Calculated properties

crystal, space group, case, theory, remark, γ_surf [J m-2]
Ga₂NiRh₃(112̄0) surface, "P3̄m1, no. 164", slab thickness = 8.4 Å, DFT-r2SCAN, -, 1.88
CuTa2O6, P-1, "(001) surface, 11.9 Å film", rMS-RPBEl, not the ground state; doubtful: it includes the strain energy of another functional's geometry, 0.91